crystal  space group  theory  remark  result
NaAgCdGeO₄  I-4  DFT (r2SCAN)  -  hole eff. mass (directional harmonic avg.) 3.313 m_e
ordered CuGa₂AsSe₁.₅S₀.₅  C2  DFT (r2SCAN)  doubtful: the gap is so narrow that the bands may be inverted  hole eff. mass (directional harmonic avg.) 0.151 m_e
Cd₃InGa₂P₃Se₃  Cm  DFT (PBEsol)  -  hole eff. mass (directional harmonic avg.) 0.141 m_e; G_Hill 27.53 GPa; aggregate Young's modulus Y (VRH) 72.09 GPa; highest zone-center phonon frequency of the computed cell 344.9 cm^-1; ΔE_mix vs. R3m CdInPSe and R3m CdGaPSe -2.714 meV per atom; Poisson's ratio (Voigt–Reuss–Hill average) 0.309
ordered Cs₀.₂₅Rb₁.₇₅Te  Pm  SCAN+rVV10  doubtful  hole eff. mass (directional harmonic avg.) 1.650 m_e
Sr₃P₂  C2/m  r2SCAN+D4  doubtful  hole eff. mass (directional harmonic avg.) 0.913 m_e
K₂Na₂SiO₄  C2/m  DFT (r2SCAN)  doubtful  hole eff. mass (directional harmonic avg.) 1.075 m_e
Ca₄AsBiO  I4mm  DFT (r2SCAN)  -  hole eff. mass (directional harmonic avg.) 0.305 m_e
MgCd2C3N6  C2/m  DFT (r2SCAN)  -  hole eff. mass (directional harmonic avg.) 0.898 m_e; G_Hill 27.26 GPa; aggregate Young's modulus Y (VRH) 75.05 GPa; highest zone-center phonon frequency of the computed cell 2104 cm^-1; ΔE_mix vs. R-3m MgCN₂ and R-3m CdCN₂ 4.051 meV per atom; Poisson's ratio (Voigt–Reuss–Hill average) 0.377
RbZnSb  P63/mmc  DFT (r2SCAN)  -  hole eff. mass (directional harmonic avg.) 0.119 m_e
MgSc₂Se₄  I-42m  DFT (r2SCAN)  -  hole eff. mass (directional harmonic avg.) 1.814 m_e
ZrTiSn2S2Se6  Cm  r2SCAN+D3(BJ)  -  hole eff. mass (directional harmonic avg.) 0.342 m_e; highest zone-center phonon frequency of the computed cell 317.7 cm^-1
CsRbLiRhBr6  P3m1  DFT (PBEsol)  doubtful  hole eff. mass (directional harmonic avg.) 2.403 m_e
ordered LiMg₀.₅Zn₀.₅H₃  R3  HISS  -  hole eff. mass (directional harmonic avg.) 1.783 m_e; G_Hill 31.03 GPa; aggregate Young's modulus Y (VRH) 76.19 GPa; highest zone-center phonon frequency of the computed cell 1510 cm^-1; Poisson's ratio (Voigt–Reuss–Hill average) 0.228; aggregate compressional wave velocity VP 6.540 km/s
ordered Cs₀.₅Na₀.₅MgSb  P4mm  DFT (PBEsol)  -  hole eff. mass (directional harmonic avg.) 0.455 m_e; G_Hill 9.18 GPa; aggregate Young's modulus Y (VRH) 23.66 GPa; elastic tensor component C11 51.88 GPa; elastic tensor component C12 3.88 GPa
Cd3BeSeTe3  R3m  DFT (PBEsol)  -  hole eff. mass (directional harmonic avg.) 0.184 m_e
NaLi₂LaP₂  P-3m1  DFT (LDA)  -  hole eff. mass (directional harmonic avg.) 0.474 m_e; G_Hill 47.95 GPa; aggregate Young's modulus Y (VRH) 113.2 GPa; elastic tensor component C11 131.8 GPa; elastic tensor component C12 28.30 GPa
Li2SiSe3  Imm2  DFT (r2SCAN)  -  hole eff. mass (directional harmonic avg.) 0.877 m_e
SrZrAs₂O₈  C2/m  TM  doubtful  hole eff. mass (directional harmonic avg.) 4.002 m_e
CaZnSi₂N₄  I-4  rMGGAC  -  hole eff. mass (directional harmonic avg.) 2.759 m_e
Ge₂BiSbS₅  Cm  mBJ  -  hole eff. mass (directional harmonic avg.) 0.547 m_e
Na₂HgSnS₄  I-4  DFT (r2SCAN)  -  hole eff. mass (directional harmonic avg.) 0.750 m_e; G_Hill 8.21 GPa; aggregate Young's modulus Y (VRH) 22.62 GPa; elastic tensor component C11 51.03 GPa; elastic tensor component C12 28.42 GPa; elastic tensor component C13 29.88 GPa
TlNbO₄  P2/c  mBJ  doubtful  hole eff. mass (directional harmonic avg.) 1.201 m_e
LaGaF₆  Fm-3m  DFT (PBEsol)  doubtful  hole eff. mass (directional harmonic avg.) 5.650 m_e
LaLuCu₂O₄  P-3m1  AM05  doubtful  hole eff. mass (directional harmonic avg.) 2.316 m_e
CuGa₃P₂Te₂  P-4m2  TASK  -  hole eff. mass (directional harmonic avg.) 0.280 m_e
Li₂Ca₂SbBi  P-6m2  DFT (r2SCAN)  -  hole eff. mass (directional harmonic avg.) 0.177 m_e
CsSrCO₃F  P-6m2  DFT (r2SCAN)  doubtful  hole eff. mass (directional harmonic avg.) 2.117 m_e
Cs3Tl2InO6  C2/m  DFT (r2SCAN)  doubtful  hole eff. mass (directional harmonic avg.) 1.769 m_e
Na₂TlCl₃  Immm  r2SCAN+SOC  doubtful  hole eff. mass (directional harmonic avg.) 0.778 m_e
Sr₆S₅Te  C2/m  r2SCAN+rVV10  -  hole eff. mass (directional harmonic avg.) 0.551 m_e
ordered Sn₀.₅Ge₀.₅S₀.₂₅Te₀.₇₅  R3m  DFT (r2SCAN)  -  hole eff. mass (directional harmonic avg.) 0.330 m_e
ordered Ge₀.₁₂₅Si₀.₈₇₅C  F-43m  GFN1-xTB (tight binding)  -  hole eff. mass (directional harmonic avg.) 0.723 m_e; G_Hill 133.7 GPa; aggregate Young's modulus Y (VRH) 327.9 GPa; elastic tensor component C11 322.6 GPa; elastic tensor component C12 138.4 GPa